Calculated properties

r2SCAN+rVV10 with HSE06 band edges run on SrS(100) with a V2AlC(10-10) overlayer (remark: this method failed a lab check: a barrier's change between two metals on one substrate) finished: ΦBn = 0.64 eV, ΦBp = 2.77 eV
HSE06 run on Se in place of Si at the interface of NiSi(001) on Si(001), 1.12×10¹⁴ per cm² (remark: a nearly equal site gives another shift; an idealized interface; the same calculation in r2SCAN failed its lab check) finished: n-type SBH = 0.74 eV, p-type SBH = 0.41 eV